- trigonal Lu3As2Bi (P-3m1): DFT-HSE06 lowest ω_opt(Γ) (< 0 if imaginary) 69.26 cm^-1
- monoclinic Zn4CaO5 (C2/m): DFT-PBEsol (remark: without LO-TO splitting) highest optical phonon frequency at Γ 518 cm^-1
- trigonal Ti4TaCN4 (P3m1): rSCAN net magnetization 0.19 Bohr magnetons per atom
- tetragonal ZnBeTe2 (I-42d): MS0 volume per atom 25.1 A^3/atom
- cubic Mn4TiHf (F-43m): DFT (LDA) net magnetization 0.00 Bohr magnetons per atom
- BaCaAg2As2 (P-3m1): optB88-vdW lowest ω_opt(Γ) (< 0 if imaginary) 31.97 cm^-1
- orthorhombic In3AuCu2Pd3Hf3 (Imm2): PET-OMAD-S (machine-learned potential) polycrystalline shear modulus in the Voigt-Reuss-Hill approximation 36.38 GPa, Young's modulus (Voigt–Reuss–Hill average) 100.4 GPa, frequency of the highest optical mode at Γ in the computed cell 173.8 cm^-1, mixing energy relative to HfPdCuIn and HfPdAuIn in the F-43m structure 5.652 meV per atom, isotropic Poisson ratio (VRH) 0.380, polycrystalline longitudinal sound velocity 3.898 km s⁻¹
- orthorhombic LiHSe (Ama2): PET-OMAD-S (machine-learned potential) (remark: doubtful: it relaxed to a cell whose proportions differ from the given one's by over 8%; without LO-TO splitting) highest optical phonon frequency at Γ 2224 cm^-1
- rhombohedral Zn2Mg2BeTe5 (R3m), uniaxial strain ε = +1.2% along [1-100]: DFT-PBEsol lattice constant c 53.56 Å, calculated density 4.751 g cm⁻³, mean distance to the closest neighbouring atom 2.612 Å, shortest center-to-vertex distance in the Te coordination polyhedron 2.422 Å, maximum first-shell Te–neighbour separation r_max 2.784 Å, mean ε_trans -0.340 %
- rhombohedral AlRuBi2O6 (R-3): TM E_form -1.64 eV per atom
- trigonal Sn3GeS2Se6 (P3m1): HSE06+D3(BJ) computed band gap 0.77 eV
- orthorhombic Zn3Cd2S3Se2 (Imm2): DFT-PBEsol volume per atom 22.5 A^3/atom
- tetragonal GaCd2CuSe4 (I-4), constrained to the CuCd2GaS4 lattice: DFT-HSE06 lowest ω_opt(Γ) (< 0 if imaginary) 16.29 cm^-1
- rhombohedral SnCuAu2 (R3m), -0.5% biaxial strain parallel to (10-10): SevenNet-0 (machine-learned potential) (remark: without LO-TO splitting) highest optical phonon frequency at Γ 172 cm^-1
- tetragonal K3CsH4 (I4/mmm), at a pressure of 1.5 GPa: DFT-r2SCAN volume change -9.265 %
- monoclinic Sr2P2O7 (C2/m): DFT-PBEsol (remark: without LO-TO splitting) highest optical phonon frequency at Γ 1065 cm^-1
- SrAlF6 (Fm-3m): SevenNet-l3i5 (machine-learned potential) volume per atom 18.9 A^3/atom
- rhombohedral AlPdO2 (R-3m): DFT-PBEsol basal-plane ρλ 15.65 10⁻¹⁶ Ω m², ρλ along the c-axis 309.7 10⁻¹⁶ Ω m², isotropic Poisson ratio (VRH) 0.290, polycrystalline longitudinal sound velocity 7.115 km s⁻¹, transverse elastic wave velocity in the polycrystal 3.869 km s⁻¹, Debye temperature from elastic wave velocities 590.5 K
- cubic InAgZr (F-43m): SCAN volume per atom 22.2 A^3/atom
- tetragonal CaAu2SiTe4 (I-42m): DFT-PBEsol volume per atom 31.5 A^3/atom
- trigonal LiI (P-3m1), uniaxial strain ε = +1% along [1-100]: r2SCAN+D3(BJ) lowest ω_opt(Γ) (< 0 if imaginary) 47.09 cm^-1
- orthorhombic K3CsH3Br (Pmmm): DFT-r2SCAN E_form -0.69 eV per atom
- 2H-WSe2 (P63/mmc), +3% shear strain between [11-20] and [0001]: r2SCAN+D3(BJ) E_strain 0.966 meV per atom, shear stress σs 0.489 GPa
- cubic Ga2Pd (Fm-3m): DFT-r2SCAN density of electronic states g(E) within roughly 0.2 eV on either side of the Fermi level 0.353 states/eV per atom, Fermi-surface average of vF 11.61 10⁵ m/s, polycrystalline shear modulus in the Voigt-Reuss-Hill approximation 16.41 GPa, Young's modulus (Voigt–Reuss–Hill average) 46.93 GPa, elastic modulus C11 126.9 GPa, elastic modulus C12 103.4 GPa
- HfNbSn (I4/mmm): DFT-PBEsol elastic modulus C33 253.2 GPa, elastic modulus C44 34.92 GPa, isotropic Poisson ratio (VRH) 0.372
- Pt2IrZn (Cmmm): DFT (LDA) volume per atom 14.1 A^3/atom
- Ta2NbWCu2 (Cmmm): DFT-PBEsol E_form 0.09 eV per atom
- TaW2ReP4 (P-6m2): DFT-PBEsol (remark: without LO-TO splitting) highest optical phonon frequency at Γ 440 cm^-1
- rhombohedral Ca3SrN2F2 (R-3m): DFT-PBEsol transverse elastic wave velocity in the polycrystal 3.571 km s⁻¹, Debye temperature from elastic wave velocities 467.3 K
- rhombohedral Au2PdBa (R-3m): DFT-r2SCAN E_form -0.58 eV per atom
- monoclinic SnBiTlHgBr4 (Cm): DFT-PBEsol (remark: doubtful: it relaxed to a cell whose proportions differ from the given one's by over 8%) effective mass of electrons 0.24 mₑ
- tetragonal SnZr2Zn (I4/mmm): DFT-HSE06 Debye temperature from elastic wave velocities 335.3 K